Calculated properties

* monoclinic HfO2, tantalum at an interstitial site, charge state +2, total spin 1/2, approximate point group C1: PBEsol on HSE06 geometries net spin on all the Hf atoms 0.25 electrons, net spin on all the O atoms 0.31 electrons, net spin on all the Ta atoms 0.45 electrons